DFT results

1. non-crystalline InGaZnO4 formed by cooling at 270 kelvin per picosecond, 24 In atoms, defect-free, melt-quenched sample 6: r2SCAN (remark: not checked against measurements; a learned potential made the glass) mean initial-state In 1s binding-energy shift (of the 10 bonded to 5 O, relative to the mean of all) 0.05 eV, mean initial-state In 1s binding-energy shift (of the 13 bonded to 6 O, relative to the mean of all) -0.06 eV
2. amorphous multicomponent oxide with In, Ga and Zn cations in a mole ratio of 1:3:2, 12 In atoms, defect-free, melt-quenched sample 5: r2SCAN (remark: not checked against measurements; a learned potential made the glass) mean initial-state In 1s binding-energy shift (of the 7 bonded to 5 O, relative to the mean of all) 0.01 eV, mean initial-state In 1s binding-energy shift (of the 5 bonded to 6 O, relative to the mean of all) -0.01 eV
3. amorphous In-Zn-O with In:Zn = 1:1, 36 In atoms, defect-free, melt-quenched sample 1: r2SCAN (remark: not checked against measurements; a learned potential made the glass) mean initial-state In 1s binding-energy shift (of the 16 bonded to 5 O, relative to the mean of all) 0.05 eV, mean initial-state In 1s binding-energy shift (of the 18 bonded to 6 O, relative to the mean of all) -0.08 eV
4. amorphous In-Ga-Zn oxide (In:Ga:Zn = 5:1:6), 30 In atoms, defect-free, quenched sample 4: r2SCAN (remark: not checked against measurements; a learned potential made the glass) mean initial-state In 1s binding-energy shift (of the 3 bonded to 4 O, relative to the mean of all) 0.38 eV, mean initial-state In 1s binding-energy shift (of the 12 bonded to 5 O, relative to the mean of all) 0.02 eV, mean initial-state In 1s binding-energy shift (of the 15 bonded to 6 O, relative to the mean of all) -0.09 eV
5. amorphous multicomponent oxide with In, Ga and Zn cations in a mole ratio of 4:2:3, 32 In atoms, defect-free, melt-quenched sample 1: r2SCAN (remark: not checked against measurements; a learned potential made the glass) mean initial-state In 1s binding-energy shift (of the 14 bonded to 5 O, relative to the mean of all) 0.01 eV, mean initial-state In 1s binding-energy shift (of the 17 bonded to 6 O, relative to the mean of all) -0.03 eV
6. amorphous multicomponent oxide with In, Ga and Zn cations in a mole ratio of 1:1:2, 18 In atoms, defect-free, melt-quenched sample 5: r2SCAN (remark: not checked against measurements; a learned potential made the glass) mean initial-state In 1s binding-energy shift (of the 11 bonded to 5 O, relative to the mean of all) 0.04 eV, mean initial-state In 1s binding-energy shift (of the 6 bonded to 6 O, relative to the mean of all) -0.11 eV
7. amorphous In-Ga-O with In:Ga = 1:2, 24 In atoms, defect-free, melt-quenched sample 2: r2SCAN (remark: not checked against measurements; a learned potential made the glass) mean initial-state In 1s binding-energy shift (of the 14 bonded to 5 O, relative to the mean of all) 0.06 eV, mean initial-state In 1s binding-energy shift (of the 10 bonded to 6 O, relative to the mean of all) -0.08 eV